Simulation summary

1. KNaTe (#62): r2SCAN+rVV10 net magnetic moment 0.00 μB/atom
2. Gd$_3$GaO$_6$ (#36): DFT (r2SCAN) formation energy -3.35 eV/atom
3. Y$_3$RuO$_6$ (#148): DFT (r2SCAN) density 5.92 g/cm³, cohesive energy 6.71 eV/atom
4. Rb2GeTeO6 (Imma): DFT (r2SCAN) volume 14.0 Å³/atom
5. Ag$_2$Au$_3$ (#83): DFT (PBEsol) net magnetic moment 0.00 μB/atom
6. AcOF (#216): DD-r2SCANH with spin-orbit coupling excess of the least direct gap over the band gap by DD-r2SCANH 0.75 eV
7. LiAg$_5$Au$_4$ (#2): DFT (r2SCAN) formation energy -0.15 eV/atom
8. zinc blende Ge$_{0.5}$Si$_{0.5}$ (#216): DFT (r2SCAN) density 3.92 g/cm³, energy above competing phases 12 meV/atom
9. Zr$_2$ZnAs(20$\bar{1}$) (#11): DFT (r2SCAN) work function 4.00 eV
10. SrZn$_2$O$_3$ (#71): DFT (r2SCAN) net magnetic moment 0.00 μB/atom
11. LiCaSb(211) (#216): DFT (r2SCAN) surface energy 0.68 J/m2
12. MgGa2SnN4 (I-4), (102) surface: DFT (r2SCAN) surface energy 1.90 J/m2